{"formula": "Al2In4N5As", "sg": "Cm, No. 8", "case": "neutral In monovacancy (V_In) (site 1 of 4), pure-element reservoirs, 36-atom supercell", "xc": "r2SCAN meta-GGA", "defect formation enthalpy ΔH_f [eV]": 3.37}